Formula; Symmetry; Case; Method; Maximum local magnetic moment (r2SCAN+U+V) [μB]
manganese(III) fluoride; No. 15; element: Mn; r²SCAN+U+V (U and V by linear response); 3.33
CdCl2-type NiCl2; R-3m; element: Ni; r²SCAN+U+V (U and V by linear response); 1.74
CsReF4; I4/mcm; element: Re; r²SCAN+U+V (U and V by linear response); 1.85
perovskite KVF3; Pm-3m; element: V; r²SCAN+U+V (U and V by linear response); 2.29
iron oxyhydroxide; No. 36; element: Fe; r²SCAN+U+V (U and V by linear response); 3.94
α-lithium iron phosphate; -; element: Fe; r²SCAN+U+V (U and V by linear response); 3.49
LiFeCl4; Fdd2; element: Fe; r²SCAN+U+V (U and V by linear response); 4.09
Rb3Fe2Br2Cl7; C2/m; element: Fe; r²SCAN+U+V (U and V by linear response); 4.01